Compound & Symmetry & Theory & Mean distance from Br to its 2 nearest neighbours [Å] \\
\hline
triclinic Hf2Se4BrCl3 & P1 & r2SCAN+D3(BJ) & 2.739 \\
triclinic CaTlSbBr5Cl & P1 & DFT (r2SCAN) & 2.861 \\